Simulation summary

the gas-phase ion-pair formation e⁻ + Ru(C4H6)(CO) → Ru(C4H6)⁻ + CO⁺ + e⁻, ligand: butadiene
functional: ωB97M-V//ωB97X-D3(BJ)
remark: not checked against measurements
thermodynamic energy threshold E_thr at 0 K: 16.04 eV

gas-phase DEA channel Pb(OH)4 + e⁻ → Pb(OH)3⁻ + OH
functional: PBE0-D3(BJ)//ωB97X-D3(BJ)
remark: not checked against measurements
thermodynamic energy threshold E_thr at 0 K: -1.18 eV

the gas-phase dissociative electron attachment e⁻ + CuBr2 → CuBr + Br⁻
functional: B2GP-PLYP-D3(BJ)//ωB97X-D3(BJ)
remark: not checked against measurements; the double hybrid and the other functionals disagree
thermodynamic energy threshold E_thr at 0 K: -1.93 eV

gas-phase dissociative ionization e⁻ + AlMe2(hfac) → AlMe2⁺ + hfac + 2 e⁻, hfac: hexafluoroacetylacetonato
functional: PBE0-D3(BJ)//ωB97X-D3(BJ)
remark: not checked against measurements
thermodynamic energy threshold E_thr at 0 K: 12.04 eV

gas-phase dissociative electron attachment e⁻ + 2-C5F8 → CF3CF2CCCF2⁻ + F, parent molecule: octafluoro-2-pentyne
functional: B2GP-PLYP-D3(BJ)//ωB97X-D3(BJ)
remark: not checked against measurements
thermodynamic energy threshold E_thr at 0 K: 2.56 eV

the gas-phase dissociative electron attachment e⁻ + Ni(OAc)2 → Ni(OAc) + OAc⁻
functional: ωB97M-V//ωB97X-D3(BJ)
remark: not checked against measurements; a ground state's spin is unsure
thermodynamic energy threshold E_thr at 0 K: 0.98 eV

dissociative electron attachment to gas-phase CH3I yielding CH3⁻ + I
functional: CCSD(T)//ωB97X-D3(BJ)
remark: not checked against measurements
thermodynamic energy threshold E_thr at 0 K: 2.26 eV

gas-phase dissociative electron attachment e⁻ + SiMe3(O2CH) → SiMe3 + O2CH⁻
functional: CCSD(T)//ωB97X-D3(BJ)
remark: not checked against measurements
thermodynamic energy threshold E_thr at 0 K: 1.94 eV

gas-phase reaction e + MoCl3Br2 → MoCl2Br2 + Cl⁺ + 2e
functional: B2GP-PLYP-D3(BJ)//ωB97X-D3(BJ)
remark: not checked against measurements
thermodynamic energy threshold E_thr at 0 K: 14.93 eV

gas-phase electron-impact dissociative ionization e + Mo(CO)4(NH3) → Mo(CO)3(NH3)⁺ + CO + 2e
functional: B2GP-PLYP-D3(BJ)//ωB97X-D3(BJ)
remark: not checked against measurements
thermodynamic energy threshold E_thr at 0 K: 9.05 eV

the gas-phase dissociative ionization e⁻ + AsOBr2 → AsBr2 + O⁺ + 2 e⁻
functional: CCSD(T)//ωB97X-D3(BJ)
remark: not checked against measurements
thermodynamic energy threshold E_thr at 0 K: 16.87 eV

gas-phase ion-pair formation e⁻ + HfF3(NMe2) → HfF2(NMe2)⁺ + F⁻ + e⁻
functional: CCSD(T)//ωB97X-D3(BJ)
remark: not checked against measurements
thermodynamic energy threshold E_thr at 0 K: 10.38 eV

gas-phase ion-pair formation e⁻ + YMeCl2 → YCl2⁺ + CH3⁻ + e⁻
functional: CCSD(T)//ωB97X-D3(BJ)
remark: not checked against measurements
thermodynamic energy threshold E_thr at 0 K: 9.48 eV

the gas-phase dissociative electron attachment e⁻ + TaMeCl → TaCl⁻ + CH3
functional: r2SCAN-D4//ωB97X-D3(BJ)
remark: not checked against measurements; includes a large, rough spin-orbit shift; a ground state's spin is unsure
thermodynamic energy threshold E_thr at 0 K: 1.93 eV

gas-phase ion-pair formation e⁻ + AlH2(OEt) → AlH2⁻ + OEt⁺ (rearranged) + e⁻
functional: CCSD(T)//ωB97X-D3(BJ)
remark: not checked against measurements
thermodynamic energy threshold E_thr at 0 K: 10.21 eV

gas-phase ion-pair dissociation e⁻ + CFCl2I → CFClI⁺ + Cl⁻ + e⁻
functional: r2SCAN-D4//ωB97X-D3(BJ)
remark: not checked against measurements
thermodynamic energy threshold E_thr at 0 K: 7.33 eV

gas-phase dissociative ionization e⁻ + Si(OMe)3(OAc) → Si(OMe)2(OAc)⁺ + OCH3 + 2 e⁻
functional: PBE0-D3(BJ)//ωB97X-D3(BJ)
remark: not checked against measurements
thermodynamic energy threshold E_thr at 0 K: 10.28 eV

dissociative electron attachment to gas-phase MoCl2Br3 yielding MoClBr3⁻ + Cl
functional: CCSD(T)//ωB97X-D3(BJ)
remark: not checked against measurements; some of this molecule's thresholds have a large triples correction
thermodynamic energy threshold E_thr at 0 K: -1.05 eV

gas-phase dissociative ionization e⁻ + Zr(NMe2)(OH)3 → Zr(OH)3⁺ + NMe2 + 2 e⁻
functional: r2SCAN-D4//ωB97X-D3(BJ)
remark: not checked against measurements
thermodynamic energy threshold E_thr at 0 K: 9.79 eV

the gas-phase dissociative ionization e⁻ + tBuNH2 → tBu + NH2⁺ + 2 e⁻, parent molecule: tert-butylamine
functional: B2GP-PLYP-D3(BJ)//ωB97X-D3(BJ)
remark: this method's mean absolute error is over its lab check's limit
thermodynamic energy threshold E_thr at 0 K: 14.57 eV

the gas-phase dissociative electron attachment e⁻ + Ta(NtBu)H → TaH⁻ + NtBu
functional: ωB97M-V//ωB97X-D3(BJ)
remark: not checked against measurements; a ground state's spin is unsure; spin-contaminated; lacks the spin-orbit correction
thermodynamic energy threshold E_thr at 0 K: 5.18 eV

dissociative electron attachment to gas-phase SiOCl yielding SiCl⁻ + O
functional: r2SCAN-D4//ωB97X-D3(BJ)
remark: not checked against measurements
thermodynamic energy threshold E_thr at 0 K: 4.46 eV

gas-phase ion-pair dissociation e⁻ + RhF2(NH2) → RhF(NH2)⁺ + F⁻ + e⁻
functional: ωB97M-V//ωB97X-D3(BJ)
remark: not checked against measurements; a ground state's spin is unsure
thermodynamic energy threshold E_thr at 0 K: 9.24 eV

gas-phase ion-pair dissociation e⁻ + CF3CH=CHCF3 → CF3CHCHCF2⁺ + F⁻ + e⁻, parent molecule: (E)-1,1,1,4,4,4-hexafluoro-2-butene
functional: CCSD(T)//ωB97X-D3(BJ)
remark: not checked against measurements
thermodynamic energy threshold E_thr at 0 K: 9.79 eV